Computed values

Calculations on the (001) facet of orthorhombic Sb₃N₅ (Cmcm, #63) (15.6 Å film) with PBEsol yield a surface energy of 1.69 J/m^2.
Calculations on the (001) surface of rock-salt MnO (Fm-3m) (6.5 Å film) with optB88-vdW (remark: not the ground state) yield a surface energy of 0.97 J/m^2.
Calculations on the (112̄0) facet of rhombohedral ScInO₃ (R3c, #161) (5.4 Å film) with MACE-MPA-0 (machine-learned potential) yield a surface energy of 1.27 J/m^2.
With SevenNet-l3i5 (machine-learned potential), we obtain for the (112̄0) facet of hexagonal PbSiC₂ (P6₃mc, #186) (8.5 Å film) a surface energy of 0.84 J/m^2.
With SevenNet-0 (machine-learned potential), we obtain for the (110) facet of orthorhombic Fe₂CoCu (Pmmm, #47) (4.0 Å film) a surface energy of 1.69 J/m^2.
With PBE, we obtain for the (010) facet of monoclinic InAlSb₂ (Cm, #8) (11.5 Å film) a surface energy of 0.25 J/m^2.
Calculations on the (110) surface of CsCl-type CsI (Pm-3m) (16.5 Å film) with r2SCAN (remark: doubtful: it includes the strain energy of another functional's geometry) yield a surface energy of 0.14 J/m^2.
Calculations on the (110) facet of NaCl-type HfC (14.5 Å film) with PET-MAD-S 1.6 (machine-learned potential) yield a surface energy of 3.76 J/m^2. In the lab, HfC (phase not stated) shows a mean surface energy of 1.825 J/m² (1773 K, multiphase equilibrium).